First-principles data

- 4% biaxially tensile-strained free-standing ML 2H-MoS<sub>2</sub> containing one Ti_Mo defect: dielectric-dependent range-separated hybrid r2SCAN (remark: such values missed their lab check) (0/-1) acceptor level above the valence band 0.88 eV, (0/-1) acceptor level below the conduction band 0.87 eV, (0/-1) charge transition level relative to the vacuum level -5.48 eV, (-1/-2) double acceptor level above the valence band 1.83 eV, (-1/-2) double acceptor level below the conduction band -0.07 eV, (-1/-2) charge transition level relative to the vacuum level -4.53 eV
- N<sub>2</sub> on the (10-15) surface of ruthenium precovered with 8.9 NH species per nm², cell cross-section 1.35 nm^2: rev-vdW-DF2 (remark: this method missed its lab check on clean surfaces) adsorption energy (negative values indicate binding) -0.19 eV, weakening of adsorption relative to the clean surface (positive if weaker) 0.86 eV
- added nitrogen atom in amorphous Ta<sub>50</sub>C<sub>25</sub>N<sub>25</sub>, one supercell, lowest-energy site, Ta at 2.02, 2.06, 2.12, 2.27 and 2.58 Å, without ZPE: DFT (r2SCAN) (remark: not checked against measurements; a cell of the glass isn't fully settled; a most stable site has a host atom moved to another place, and a lower one may have been missed; a learned potential made the glass) ΔE<sub>sol</sub> per atom from N<sub>2</sub>(g) at the lowest-energy site -2.11 eV
- periodic bulk crystal of ZrF<sub>4</sub> (C2/c), etch reaction ZrF4(s) + 2 N2H4(g) → ZrF4(N2H4)2(g): r2SCAN+rVV10 overall reaction energy per atom removed 0.35 eV